Simulation summary

Task: estimate the r²SCAN+rVV10 result for C10H6N2O4 [P-1].
Answer: elastic stiffness C11 16.7 GPa, elastic stiffness C12 10.6 GPa, elastic stiffness C13 9.9 GPa, elastic stiffness C22 33.2 GPa, elastic stiffness C23 8.0 GPa and elastic stiffness C33 31.2 GPa

Task: estimate the r²SCAN+rVV10 result for C5H4BrNO [Pna2_1, no. 33].
Answer: elastic stiffness C44 6.2 GPa, elastic stiffness C55 1.2 GPa and elastic stiffness C66 4.9 GPa

Task: estimate the r²SCAN result for SrSF [C2/m].
Answer: elastic stiffness C46 -3.1 GPa

Task: estimate the r²SCAN result for Sr2Ag2F7 [C2/m, no. 12].
Answer: elastic stiffness C11 81.9 GPa, elastic stiffness C12 37.0 GPa, elastic stiffness C13 27.2 GPa, elastic stiffness C22 51.7 GPa, elastic stiffness C23 22.8 GPa and elastic stiffness C33 26.5 GPa

Task: estimate the r²SCAN result for Rh5PtAl6 [Cmmm, no. 65].
Answer: elastic stiffness C44 118 GPa, elastic stiffness C55 119 GPa and elastic stiffness C66 135 GPa

Task: estimate the r²SCAN result for TbAg2In [Fm-3m].
Answer: elastic stiffness C11 104 GPa, elastic stiffness C12 77.8 GPa and elastic stiffness C44 45.6 GPa

Q: What does r²SCAN give for Mn3Pd20P6 [Fm-3m, no. 225]?
A: The elastic stiffness C11 is 234 GPa, the elastic stiffness C12 is 136 GPa and the elastic stiffness C44 is 36.2 GPa.

Task: estimate the r²SCAN result for SrBi7Ti6O24 [P1].
Answer: elastic stiffness C45 1.4 GPa, elastic stiffness C46 -0.6 GPa and elastic stiffness C56 -6.1 GPa

Q: What does r²SCAN give for CuZnRhF6 [P4_2nm, no. 102]?
A: The elastic stiffness C11 is 118 GPa, the elastic stiffness C12 is 99.5 GPa, the elastic stiffness C13 is 101 GPa, the elastic stiffness C33 is 180 GPa, the elastic stiffness C44 is 23.8 GPa and the elastic stiffness C66 is 65.7 GPa.

Task: estimate the r²SCAN+rVV10 result for InAsS3 [Pnma].
Answer: elastic stiffness C44 17.7 GPa, elastic stiffness C55 10.2 GPa and elastic stiffness C66 28.5 GPa

Task: estimate the r²SCAN result for Ru6Al5As [Immm, no. 71].
Answer: elastic stiffness C44 123 GPa, elastic stiffness C55 118 GPa and elastic stiffness C66 121 GPa

Q: What does r²SCAN give for Sc4Si3 [I-43d, no. 220]?
A: The elastic stiffness C11 is 189 GPa, the elastic stiffness C12 is 39.3 GPa and the elastic stiffness C44 is 46.9 GPa.